Task: estimate the DFT (PBE) result for HfSi<sub>2</sub>O<sub>6</sub> in C2, No. 5.
Answer: conduction-band effective mass 0.56 mₑ

Task: estimate the PBE+D3(BJ) result for Li<sub>2</sub>H<sub>2</sub>OS in Pm, No. 6 (remark: doubtful).
Answer: conduction-band effective mass 0.78 mₑ